First-principles data

## melt-quenched amorphous InGaZnO$_4$ (quench rate 3 K/ps), Ga atom (bonded to 4 O; to 5 O without the defect; 2.14 Å from the defect) at an O vacancy (charge +2; the missing O was bonded to 2 Ga and 2 Zn; nearest metals Ga at 2.1 Å, Zn at 2.2 Å, Zn at 2.3 Å, Ga at 2.3 Å and In at 3.4 Å)
HSE06 on r2SCAN geometries results
remark: such values missed their lab check; a learned potential made the glass
gallium-71 quadrupolar coupling C_Q: 22.4 MHz